HSE06 hybrid DFT gives a Re_Al center in alpha-Al2O3 (charge -1, spin 1/2, about C1 symmetry, nucleus: Al with 6 O at 1.85 to 2.00 Å, 3.55 Å from the atom with the most spin) (remark: the isotropic part lacks core polarization) a ²⁷Al isotropic hyperfine coupling constant of 18.0 MHz and an axial part b of the aluminum-27 hyperfine interaction (A∥ = A_iso + 2b) of 1.29 MHz.
HSE06 hybrid DFT gives a K_Al center in 2H-AlN (charge -1, spin 1/2, about Cs symmetry, nucleus: Al with 4 N at 1.87 to 1.91 Å, 1.91 Å from the atom with the most spin) (remark: the isotropic part lacks core polarization) a ²⁷Al isotropic hyperfine coupling constant of -21.9 MHz and an axial part b of the aluminum-27 hyperfine interaction (A∥ = A_iso + 2b) of 0.81 MHz.
DD-PBE0 on HSE06 geometries gives Al_Ge-F_O in alpha-quartz GeO2 [P3121] (charge -1, spin 1/2, about C1 symmetry, nucleus: Al with 3 O at 1.72 to 1.74 Å and 1 F at 1.73 Å, part of the defect, 3.28 Å from the atom with the most spin) (remark: this charge is never the stable one; the isotropic part lacks core polarization) a ²⁷Al isotropic hyperfine coupling constant of -0.26 MHz and an axial part b of the aluminum-27 hyperfine interaction (A∥ = A_iso + 2b) of 0.66 MHz.
PBEsol on HSE06 geometries predicts that Al on C's site next to Mg on C's site in C [Fd-3m] (charge 0, spin 1/2, about Cs symmetry, nucleus: Al with 6 C at 1.88 to 2.26 Å and 1 Mg at 2.16 Å, part of the defect, 1.93 Å from the atom with the most spin) (remark: the isotropic part lacks core polarization) has a ²⁷Al isotropic hyperfine coupling constant of -29.2 MHz and an axial part b of the aluminum-27 hyperfine interaction (A∥ = A_iso + 2b) of 6.58 MHz.
HSE06 hybrid DFT gives Al_Hf-N_O in o-HfO2 [Pca21] (charge -1, spin 1/2, on the O site with 3 Hf at a mean 2.10 Å, about C1 symmetry, nucleus: Al with 5 O at 1.92 to 2.09 Å and 1 N at 1.97 Å, part of the defect, 1.97 Å from the atom with the most spin) (remark: the electron may be partly the host's own; the isotropic part lacks core polarization) a ²⁷Al isotropic hyperfine coupling constant of -37.1 MHz and an axial part b of the aluminum-27 hyperfine interaction (A∥ = A_iso + 2b) of 0.86 MHz.
r2SCAN on HSE06 geometries predicts that Al_Ga-Ti_Ga in β-Ga2O3 [C2/m] (charge 0, spin 1/2, on the Ga site with 6 O at a mean 2.00 Å and the Ga site with 6 O at a mean 2.00 Å, about C1 symmetry, nucleus: Al with 6 O at 1.87 to 2.00 Å, part of the defect, 3.04 Å from the atom with the most spin) (remark: rough, as it's sensitive to the k-mesh; the isotropic part lacks core polarization) has a ²⁷Al isotropic hyperfine coupling constant of 30.6 MHz and an axial part b of the aluminum-27 hyperfine interaction (A∥ = A_iso + 2b) of 0.99 MHz.